Crystal; Symmetry; Case; Theory; Remark; E_surf [J m-2]; experiment
Mn3Co4Si; I4/mmm; (100) surface; DFT (r2SCAN); -; 2.40; -
Y2Cu2O5; Pna21; (1 0 1)-oriented surface; r2SCAN+U+rVV10; may be polar; 1.46; -
Cs30CdGe32; P2; (0 1 0)-oriented surface; DFT (r2SCAN); may be polar; 0.23; -
pentavanadium trisilicide (V5Si3); I4/mcm; (4 1 1)-oriented surface; DFT (r2SCAN); -; 2.63; -
Ti3N; P63/mmc; (20-21)-oriented surface; DFT (r2SCAN); -; 2.21; -
MgMo9Zn7Al18Ge; P1; (100) surface; DFT (r2SCAN); -; 1.50; -
CsMo3Se3; P63/m; (10-10)-oriented surface; r2SCAN+rVV10; -; 0.29; -
PdHfTi2S6; P312; (10-12)-oriented surface; DFT (r2SCAN); -; 0.51; -
bcc tantalum metal; -; (2 1 1)-oriented surface; DFT (r2SCAN); -; 2.94; Ta (bcc, Im-3m): mean surface energy = 2.9 J/m² (best value, extrapolated to 0 K)
ordered Cs0.75K0.25SnP; P63mc; (21-30)-oriented surface; DFT (r2SCAN); perhaps lowered by a distortion; 0.38; -
Cs2HfTe3; Cmcm; (0 2 1)-oriented surface; r2SCAN+rVV10; perhaps lowered by a distortion; 0.31; -
cesium tungstate (Cs2WO4); Fmm2; (1 2 0)-oriented surface; r2SCAN+rVV10; perhaps lowered by a distortion; 0.27; -
PaOI3; C2/m; (201) surface; r2SCAN+rVV10; perhaps lowered by a distortion; 0.13; -
Nb4O; I4/mmm; (101) surface; DFT (r2SCAN); -; 2.28; -
Ni6GeSi2; P-62m; (11-21) surface, no spin; DFT (r2SCAN); -; 1.75; -
ZnBe3Te4; P3m1; (11-20)-oriented surface; r2SCAN+rVV10; -; 0.44; -
ErRh3Si2; Imma; (1 2 1)-oriented surface; DFT (r2SCAN); -; 1.96; -
Ba2Sr3NiCu4; Cmcm; (0 4 1)-oriented surface; DFT (r2SCAN); -; 0.37; -
HfZr2C2; C2/c; (1 0 -1)-oriented surface; DFT (r2SCAN); -; 1.81; -
Ca6Au5Sb; Immm; (100) surface; DFT (r2SCAN); -; 0.65; -
ZrAg6Al2; I4/mmm; (1 0 7)-oriented surface; DFT (PBEsol); -; 1.27; -
Ra2InPaO6; P4/mmm; (111) surface; DFT (r2SCAN); -; 1.29; -
Y7ScO12; C2/c; (011) surface; DFT (r2SCAN); -; 1.07; -
Re7MnB16; P-6m2; (10-10)-oriented surface, alternate slab termination, spin-restricted; DFT (r2SCAN); -; 3.37; -
CaLu2O4; P4122; (1 1 0)-oriented surface; DFT (r2SCAN); -; 1.04; -
La4Pd6O19; I23; (1 1 0)-oriented surface; DFT (r2SCAN); -; 1.28; -
MgTiGe3O9; R-3; (2-1-13)-oriented surface; DFT (r2SCAN); -; 1.23; -
Ta4MnSi3; I4/mcm; (1 0 2)-oriented surface; DFT (r2SCAN); -; 2.60; -
Mg2SnTe3; P63/mmc; (10-10)-oriented surface; r2SCAN+rVV10; -; 0.50; -
HfTa2ZnC2; P63/mmc; (20-21)-oriented surface; DFT (r2SCAN); perhaps lowered by a distortion; 2.29; -
calcium chloride (CaCl2); Pa-3; (2 0 1)-oriented surface; r2SCAN+rVV10; -; 0.45; -
Ga2AlN3; I-4m2; (1 0 0)-oriented surface; DFT (r2SCAN); -; 2.19; -